Computed values

The C_O–Cu_i center in corundum (Al2O3) (charge state -1) was studied in r²SCAN, where its QTAIM charge of a single O atom 2.8 Å away from the defect centre equals -1.69 e, its QTAIM charge of a single O atom 2.9 Å away from the defect centre equals -1.69 e, its QTAIM charge of a single Al atom 2.9 Å away from the defect centre equals 2.50 e, its QTAIM charge of a single Al atom 3.1 Å away from the defect centre equals 2.52 e, its QTAIM charge of a single O atom 3.1 Å away from the defect centre equals -1.66 e and its QTAIM charge of a single O atom 3.4 Å away from the defect centre equals -1.69 e. Within r²SCAN, O bound to the Ta vacancy in TaB2 (P6/mmm) (oxygen with 2 B in its first coordination shell) (remark: the real crystal is probably full of vacancies, unlike this ideal one) is found to have a partial charge on oxygen from Bader analysis of -1.65 e and an O Bader volume of 9.7 Å^3. Within r²SCAN on r²SCAN+rVV10 geometries, an O atom (in a molecule with no bond to the surface; bonded to S; one of 2 alike) of intact adsorbed MeSO3H on am-HfO2 with a surface OH concentration of 6.7 per nm² (adsorbate coverage of 0.84 per nm²) (remark: one small patch, and a learned potential made the glass; at best metastable, as a reacted form is lower) is found to have a ground-state QTAIM charge of O of -1.32 e, an atoms-in-molecules (AIM) charge on O with the core vacancy present and its charge counted of -0.72 e, a gain in QTAIM electron population of the adsorbate due to the core hole (exaggerates the charge transfer) of 0.11 and a CLS_max − CLS_min for O 1s over like atoms (initial state) of 0.34 eV. The F_O–V_Zr center in ZrSiO4 (I4_1/amd) (charge state -3) was studied in r²SCAN, where its average Bader charge of 2 O atoms 3.3 Å from the defect center equals -1.49 e, its QTAIM charge of a single O atom 3.4 Å away from the defect centre equals -1.45 e, its QTAIM charge of a single Si atom 3.4 Å away from the defect centre equals 3.19 e and its average Bader charge of 3 O atoms 3.5 Å from the defect center equals -1.50 e. Within r²SCAN on r²SCAN+rVV10 geometries, an O atom (in C2H3O2; bonded to C; accepting 2 H bonds from O) of reacted acetic acid (split into C2H3O2 (on Zr) and H (on O)) on hydroxylated monoclinic ZrO2(001), with 7.5 bridging OH per nm² (coverage 0.93 per nm²) (remark: other products may be lower) is found to have a ground-state QTAIM charge of O of -1.24 e, an atoms-in-molecules (AIM) charge on O with the core vacancy present and its charge counted of -0.71 e and a gain in QTAIM electron population of the adsorbate due to the core hole (exaggerates the charge transfer) of 0.18. The Sr_La–Sr_La center in rhombohedral LaAlO3 (R-3c) (charge 0, atom: O with 1 O at 1.54 Å, 1 Al at 1.85 Å, 1 Sr at 2.37 Å and 1 La at 2.43 Å, 2.4 Å from the defect) was studied in r²SCAN, where its O Bader charge q (ground state) equals -0.83 e. An O atom (bonded to H and C, and to Cu of the surface; donating an H bond to O) of intact adsorbed EtOH on bare Cu2O(111) surface (adsorbate coverage of 0.81 per nm²) was studied in r²SCAN on r²SCAN+rVV10 geometries (remark: another termination may be more stable; the surface is metastable, as it has a lower form; includes a rearrangement of the slab), where its ground-state QTAIM charge of O equals -1.20 e, its atoms-in-molecules (AIM) charge on O with the core vacancy present and its charge counted equals -0.81 e and its gain in QTAIM electron population of the adsorbate due to the core hole (exaggerates the charge transfer) equals 0.25. Within r²SCAN on r²SCAN+rVV10 geometries, a surface O atom (bonded to Si, and to Ga of the adsorbate; 0.3 Å below the adsorbate-free surface's top heavy atom) beside the adsorbed product of the step O-Ga(NMe2)2* + H → O-Ga(NMe2)(NMeCH2)* + H2 (earlier: Ga(NMe2)3 monomer binds at O-H and loses NMe2 as HNMe2) on α-cristobalite SiO2(101) with 4.9 single silanols per nm² (coverage 0.61 per nm²) (remark: the product may have lower forms) is found to have a ground-state QTAIM charge of O of -1.48 e and an atoms-in-molecules (AIM) charge on O with the core vacancy present and its charge counted of -0.83 e. An O atom (in HO2; bonded to H and O, and to Zn of the surface; donating an H bond to O) of the adsorbed product of the step OH* + H2O2 → OOH* + H2O on hydroxylated wurtzite ZnO(0001), with 5.6 bridging OH per nm² (coverage 0.92 per nm²) was studied in r²SCAN on r²SCAN+rVV10 geometries (remark: the slab has an unscreened polarization field; the product may have lower forms; less sure, as electrons probably drifted into a level that the hole pulls down), where its atoms-in-molecules (AIM) charge on O with the core vacancy present and its charge counted equals -0.48 e and its gain in QTAIM electron population of the adsorbate due to the core hole (exaggerates the charge transfer) equals 0.43. Cleavage through a sheet of interstitial O in the (111) plane of Ir (Fm-3m) (3.91 O per nm² or 1 per 4 primitive cells of the plane, neutral cell, cut between atomic planes 2.22 Å apart, with O in the crystal before cleaving) was studied in r²SCAN, where its partial charge on oxygen from Bader analysis equals -0.95 e, its d_min(O-Ir) equals 1.924 Å and its out-of-plane expansion at the sheet equals 0.34 Å. Within r²SCAN on r²SCAN+rVV10 geometries, a surface O atom (bonded to H and Si, and to Si of the adsorbate; donating an H bond to O; level with the adsorbate-free surface's top heavy atom) beside intact adsorbed SiF2 on Si(100)-(2×1), with one OH and one H on each dimer, and every OH on the same side of the row (coverage 0.85 per nm²) (remark: the surface is metastable, as it has a lower form; at best metastable, as a reacted form is lower) is found to have a ground-state QTAIM charge of O of -1.54 e and an atoms-in-molecules (AIM) charge on O with the core vacancy present and its charge counted of -1.03 e. F on O's site next to Zn on Ga's site in beta-Ga2O3 (C2/m) (charge 0, on the O site with 3 Ga at 1.84 to 1.94 Å and the Ga site with 4 O at 1.84 to 1.87 Å, atom: O with 2 Ga at 1.81 to 1.88 Å and 1 Zn at 1.87 Å, 1.9 Å from the defect) was studied in r²SCAN, where its O Bader charge q (ground state) equals -1.29 e and its O Bader charge variation ΔQ with respect to the perfect lattice equals 0.01 e. Within r²SCAN, O bound to the N vacancy in Ta5N6 (P6_3/mcm) (5 Ta and 1 N around the oxygen atom) (remark: the real crystal is probably full of vacancies, unlike this ideal one) is found to have a partial charge on oxygen from Bader analysis of -1.35 e and an O Bader volume of 10.8 Å^3. Within r²SCAN on r²SCAN+rVV10 geometries, an O atom (bonded to C and Al, and to Ga of the surface) of intact adsorbed AlMe2(OiPr) on bare GaN(10-10) surface (adsorbate coverage of 1.01 per nm²) (remark: at best metastable, as a reacted form is lower) is found to have a ground-state QTAIM charge of O of -1.33 e, an atoms-in-molecules (AIM) charge on O with the core vacancy present and its charge counted of -0.79 e and a gain in QTAIM electron population of the adsorbate due to the core hole (exaggerates the charge transfer) of 0.20. Pt_Mg in B1 MgO (charge state +2) was studied in r²SCAN, where its average Bader charge of 6 O atoms 2.0 Å from the defect center equals -1.38 e and its average Bader charge of 9 Mg atoms 3.0 Å from the defect center equals 1.67 e.